{"compound": "magnesium cadmium oxide Mg2CdO3", "space_group": "P-3m1, #164", "system": "N_O (next to 3 Cd and 3 Mg), 1 in 12", "method": "GGA-PBE", "length of lattice vector a [Å]": 3.117, "lattice constant c [Å]": 7.852, "mean dopant–neighbour distance over the 6 closest atoms [Å]": 2.263, "volumetric strain based on volume per atom [%]": 0.722}
{"compound": "LaMn2Si2", "space_group": "I4/mmm", "system": "(101) surface, 11.1 Å film", "method": "GGA-PBEsol", "DOS within ~0.2 eV of E_F [states/eV per atom]": 0.776, "spin polarization near E_F [%]": -7.14, "maximum local spin moment [μ_B]": 2.583}
{"compound": "ordered PbGe2.5Si2.5", "space_group": "P3m1, #156", "system": "Sb_Pb (site 2 of 2), 1 in 6", "method": "GGA-PBEsol", "DOS within ~0.4 eV of E_F [states/eV per atom]": 0.167}
{"compound": "InAlSb2", "space_group": "P-4m2", "system": "neutral In-on-Al antisite, under +1% of biaxial strain in the (001) plane, 32-atom cell, from the pure elements", "method": "GGA-PBEsol", "defect formation energy [eV]": 0.05}
{"compound": "zirconium chloride ZrCl3", "space_group": "P6_3/mcm, #193", "system": "Vac_Zr[0], 24-atom cell, Cl-rich", "method": "DFT-LDA", "defect formation energy [eV]": -6.85}
{"compound": "barium tin titanium oxide Ba2SnTiO6", "space_group": "P4/mmm, #123", "method": "GGA-PBEsol", "C44 [GPa]": 109.4}
{"compound": "tantalum tin selenide TaSnSe4", "space_group": "P2/m, #10", "system": "two-dimensional crystal, 2 layers", "method": "GGA-PBE", "work function φ [eV]": 5.35}
{"compound": "3R graphite (C)", "system": "two-dimensional crystal, 3 layers", "method": "vdW-DF", "remark": "doubtful", "work function φ [eV]": 4.45, "lab value": "C (graphene): work function 4.5 eV (monolayer, undoped)"}